Simulation summary

tetragonal KCr$_4$O$_8$ in #87; PBE+U; total magnetic moment per atom 0.69 μ_B/atom [observed: saturation moment per atom 0.68 μB]